First-principles data

Q: What does r²SCAN+rVV10 give for the band of the rock of CH3 bonded to N (the 3rd highest in wavenumber of 3 such; 4 modes per cell) at the reacting site before the step O-Hf(C5H5)(NMe2)2* → O-HfH(C5H5)(NMe2)* + MeN=CH2 (earlier: HfCp(NMe2)3 binds at O-H and loses NMe2 as HNMe2) on hydroxylated α-cristobalite SiO2(101) (single silanols, 4.9 OH/nm²) (1.6 nm² cell) (remark: such values missed their lab check in r2SCAN+rVV10)?
A: The harmonic wavenumber of the band's lowest mode is 1070 cm-1, the harmonic wavenumber of the band's highest mode is 1104 cm-1, the harmonic wavenumber (as seen by a field normal to the surface) is 1081 cm-1 and the harmonic wavenumber (as seen by a field parallel to the surface) is 1076 cm-1.

Task: estimate the r²SCAN+rVV10 result for the band of the bend of GeH bonded to three Si (2 modes per cell) at the reacting site after the step H* + H* → H2(g) (with one atom from each of two neighbouring top atoms that aren't dimerised (SiH-H and GeH-H); each site atom also has an outer H) on H:Si(001)-2×1 (2.4 nm² cell) (remark: the product may have lower forms).
Answer: harmonic wavenumber of the band's lowest mode 561 cm-1 and harmonic wavenumber of the band's highest mode 570 cm-1